Simulation summary

hydroxylated wz-ZnO(0001) (5.6 μ-OH nm⁻²), N atom (in C4H13N2Si; bonded to 2 C and Si; one of 2 alike) of the adsorbed product of the step O-H* + SiH(NMe2)3 → O-SiH(NMe2)2* + HNMe2, adsorption density 0.92 nm⁻² by PBEsol ΔSCF on r2SCAN+rVV10 geometries (remark: not checked against measurements; the slab has an unscreened polarization field; the product may have lower forms) → core-level N 1s binding-energy shift (relative to N bonded to 2 C and Si in gaseous SiH(NMe2)3) -1.56 eV
beta-Si3N4, P_Si–Ti_Si, charge 0, spin 1/2, about C1 symmetry, nucleus: Ti with 4 N at 1.91 to 1.98 Å, part of the defect and with the most spin by DD-PBE0 on HSE06 geometries (remark: not checked against measurements) → quadrupole coupling eQVzz/h of ⁴⁷Ti 34.7 MHz